Calculated properties

At the HSE level, interstitial Li in 4H-SiC (P63mc) (4H polytype, charge +1) shows a distance from Li to C (the 4 nearest C) of 1.88 Å, a stretching force constant between Li and C (the 4 nearest C) of 5.2 eV/Å², a distance from Li to Si (the 6 nearest Si) of 2.25 Å and a stretching force constant between Li and Si (the 6 nearest Si) of 5.0 eV/Å².